Calculated properties

Within PET-OMat-S (machine-learned potential), KCuTe [P-6m2] (remark: without LO-TO splitting) is found to have an ω_max(Γ) of 165 1/cm.

Within SevenNet-0 (machine-learned potential), CMgSbSc2 [P4/mmm] is found to have a V/N of 18 A^3/atom.

Within DFT (PBEsol), CrF6Pb [R-3] is found to have a C13 of 8.80 GPa, a C33 of 34.36 GPa, a C44 of 20.86 GPa, a ν_VRH of 0.126, a polycrystalline P-wave velocity of 2.173 km/s and a v_t (polycrystal) of 1.421 km/s.

Within HSE06+BSE, SrGeNb2O8 [C2/m] (-1% biaxial strain in the (001) plane) is found to have an electron–hole binding energy of the lowest direct excitonic state of 1.191 eV, an E_opt (first bright exciton) of 4.733 eV and a refractive index at 589 nm including excitonic effects of 1.923.

BaHBrCl [Pm] (-1% biaxial strain in the (001) plane) was studied in r2SCAN+D4, where its static k value equals 8.

Within SevenNet-0 (machine-learned potential), HfCo5 [Cmmm] (remark: without LO-TO splitting) is found to have an ω_max(Γ) of 226 1/cm.

InAsS4 [I-4] (on the lattice of InPS4) was studied in HSE06 hybrid DFT, where its calculated E_g equals 2.9 eV.

Al3CuNi2 [Imma] was studied in DFT-LDA (remark: doubtful: it includes the strain energy of another functional's geometry), where its formation energy from the elements equals -0.4 eV per atom.